{"compound": "Ba₃SiO₃", "space_group": "I4̄2m, #121", "method": "r2SCAN", "density [g/cc]": 5.32, "decomposition energy (negative if stable) [meV atom⁻¹]": 20, "E_coh per atom [eV atom⁻¹]": 5.27}
{"compound": "Na₂MnO₃", "space_group": "C2/m, #12", "method": "r2SCAN", "density [g/cc]": 4.02, "decomposition energy (negative if stable) [meV atom⁻¹]": -67, "E_coh per atom [eV atom⁻¹]": 4.31}
{"compound": "1T-manganese diselenide", "method": "r2SCAN", "density [g/cc]": 5.32, "decomposition energy (negative if stable) [meV atom⁻¹]": -30, "E_coh per atom [eV atom⁻¹]": 3.44, "total DOS at the Fermi energy [per eV per atom]": 0.25}
{"compound": "MoCr2C2N", "space_group": "R-3m", "method": "PBE", "density [g/cc]": 7.36, "decomposition energy (negative if stable) [meV atom⁻¹]": 143, "E_coh per atom [eV atom⁻¹]": 6.04, "total DOS at the Fermi energy [per eV per atom]": 0.36}
{"compound": "vanadium(II) bromide (VBr₂)", "space_group": "Fd3̄m, #227", "method": "r2SCAN+U+rVV10", "density [g/cc]": 4.57, "decomposition energy (negative if stable) [meV atom⁻¹]": -219, "measured": "VBr2 (P-3m1): density 4.52 g/cm³ (298 K)"}
{"compound": "monoclinic PdBi₂", "method": "r2SCAN", "density [g/cc]": 11.31, "decomposition energy (negative if stable) [meV atom⁻¹]": 18, "E_coh per atom [eV atom⁻¹]": 3.08, "total DOS at the Fermi energy [per eV per atom]": 0.36, "measured": "density 11.65 g/cm³ (α, X-ray density)"}
{"compound": "γ-palladium(II) chloride", "space_group": "P2₁/c, #14", "method": "rev-vdW-DF2", "density [g/cc]": 4.43, "measured": "PdCl2 (rhombic, Pnnm): density 4 g/cm³"}
{"compound": "double perovskite Lu₂CoMnO₆", "method": "r2SCAN+U", "density [g/cc]": 8.72, "decomposition energy (negative if stable) [meV atom⁻¹]": -15}
{"compound": "Ti4Co3Cu", "space_group": "Im-3m", "method": "r2SCAN", "density [g/cc]": 6.57, "E_coh per atom [eV atom⁻¹]": 4.91, "total DOS at the Fermi energy [per eV per atom]": 0.521}
{"compound": "PrMg₂PdSn", "space_group": "I4/mmm, #139", "method": "PBEsol", "density [g/cc]": 6.17, "total DOS at the Fermi energy [per eV per atom]": 0.49}
{"compound": "SbBr₃Cl₂", "space_group": "P6₃/mmc, #194", "method": "r2SCAN+D4", "density [g/cc]": 3.40, "decomposition energy (negative if stable) [meV atom⁻¹]": 31}
{"compound": "Ru₃Sn₄As₃", "space_group": "Im3̄m, #229", "method": "r2SCAN", "density [g/cc]": 8.77, "decomposition energy (negative if stable) [meV atom⁻¹]": 124, "E_coh per atom [eV atom⁻¹]": 4.22, "total DOS at the Fermi energy [per eV per atom]": 0.07}